Crystal  Case  Method  Remark  ¹⁷O isotropic hyperfine coupling constant [MHz]  Smallest-magnitude principal value of the ¹⁷O hyperfine tensor [MHz]  ¹⁷O hyperfine coupling A_yy (intermediate-magnitude principal value) [MHz]  Largest-magnitude principal component of the oxygen-17 hyperfine interaction [MHz]
amorphous InGaZnO4 with a low mass density of 4.75 g cm⁻³  O atom (neighbours Ga at 1.94 Å (which has 4 O), In at 2.10 Å (4 O), In at 2.11 Å (5 O); 3.02 Å from the defect) at an O vacancy (charge +1; the missing O was bonded to 3 In; nearest metals In at 1.8 Å, In at 2.0 Å, In at 2.2 Å, Zn at 3.2 Å and Zn at 3.4 Å)  LAK on r2SCAN geometries  not checked against measurements; a learned potential made the glass; this form is never the stable one in HSE06  -69.4  -57.7  -58.2  -92.4